Simulation summary

Compound & Symmetry & Case & Functional & Remark & WF [eV] \\
\hline
IrRh$_4$ & I4/m & (110) slab, 8.5 Å thick layer & r2SCAN meta-GGA & - & 4.62 \\
ScPdIn$_2$ & - & slab model of the (001) surface, ca. 11 Å thick, in the ordered crystal's own setting & optB88-vdW & - & 3.94 \\
Cu3Au-type MnPd$_3$ & - & (111) slab, 4.4 Å thick layer & HISS & doubtful & 4.79 \\
YMn2Si2 & I4/mmm & (100) surface, 3.8 Å film & GGA-PBEsol & - & 4.34 \\
Sc$_6$WSb$_2$ & P-62m & (10-10) slab, 19.6 Å thick layer & r2SCAN+SOC & - & 3.09 \\
Sc$_5$As$_4$Se & I4/m & (110) slab, 6.0 Å thick layer & r2SCAN+D3(BJ)-ATM & - & 3.79 \\
Cu$_5$Si & P-62m & (10-10) slab, 15.2 Å thick layer & r2SCAN meta-GGA & - & 4.45 \\
Mg$_3$Ga & - & slab model of the (111) surface, ~12 Å thick & HISS & - & 3.80 \\
TiNb$_2$Ru$_3$ & P-3m1 & (11-20) slab, 8.8 Å thick layer & HSE06 hybrid DFT & - & 4.57 \\
BaAgSn & P4/nmm & (100) slab, 9.7 Å thick layer & r2SCAN meta-GGA & - & 2.95 \\
WSnS$_3$Te & Imm2 & (110) slab, 10.5 Å thick layer & r2SCAN meta-GGA & - & 5.19 \\
MgPtNiAl & F-43m & (110) slab, 4.3 Å thick layer & r2SCAN+rVV10 & - & 4.12 \\
BaSrCa2Sb2O & I4mm & (100) surface, 12.0 Å film & DFT-LDA & - & 3.19 \\
LiRhS$_2$ & P-3m1 & (10-10) slab, 9.3 Å thick layer & DFT-LDA & - & 5.51 \\
HfTi$_2$Ge$_2$ & P4/mbm & (101) slab, 12.2 Å thick layer & r2SCAN+SOC & - & 3.81 \\
Pd$_3$Sn & I4/mmm & (100) slab, 8.1 Å thick layer & r2SCAN+SOC & - & 4.58 \\
Ru$_5$GeSi$_4$ & P4/mmm & (110) slab, 4.1 Å thick layer & AM05 & - & 4.66 \\
Ti$_4$CP$_2$N & P-3m1 & (11-20) slab, 7.8 Å thick layer & vdW-DF3-opt2 & - & 4.37 \\
Ca$_2$PtAu & P2$_1$/m & (010) slab, 8.8 Å thick layer & r2SCAN+SOC & - & 3.04 \\
In2PSb & Amm2 & (110) surface, 3.6 Å film & N12 & - & 4.18 \\
ScZrZn$_2$ & P4/mmm & (110) slab, 9.2 Å thick layer & r2SCAN+SOC & - & 3.90 \\
CaIr4Si2 & P42/mnm & (001) surface, 3.8 Å film & r2SCAN meta-GGA & - & 4.38 \\
Ba$_2$As & - & slab model of the (100) surface, ~10 Å thick & GGA-PBEsol & - & 2.06 \\
Mg3PtAu2 & P4/mmm & (110) surface, 11.2 Å film & GGA-PBEsol & - & 4.15 \\
NbW$_4$Mo & P3m1 & (11-20) slab, 6.7 Å thick layer & HSE06 hybrid DFT & - & 4.83 \\
Ti$_3$WRu$_2$ & - & slab model of the (110) surface, ~9 Å thick, outermost Ru replaced by Co & GGA-PBEsol & - & 4.37 \\
La$_2$Ni$_2$Ga & Cmmm & (110) slab, 11.3 Å thick layer & r2SCAN-L & - & 2.48 \\
Ca3YZr2N6 & - & (010) film, about 10 Å thick ({11-20} on the underlying hexagonal axes), with Mg for the outermost Ca & HSE06 hybrid DFT & - & 4.92 \\
LaCoIrGe$_2$ & I-4m2 & (100) slab, 6.1 Å thick layer & r2SCAN+rVV10 & - & 3.85 \\
Zr8N2O & C2/m & (010) surface, 7.6 Å film & DFT-LDA & - & 2.66 \\
Zr2AuAg & I4/mmm & (100) surface, 4.2 Å film & GGA-PBEsol & - & 3.76 \\
CaAgCuSi$_2$ & - & slab model of the (100) surface, ~8 Å thick, outermost Ag replaced by Pd & HISS & - & 4.17 \\